DFT results

| Formula | Case | Functional | Remark | Electronic energy gap (quartet minus sextet) [eV] |
|---|---|---|---|---|
| gaseous Cr(C6H6)⁻ | sextet, in loosely held pieces, anion of: (benzene)chromium | r2SCAN-D4//ωB97X-D3(BJ) | the quartet is spin-contaminated, so the true gap may differ much | 0.48 |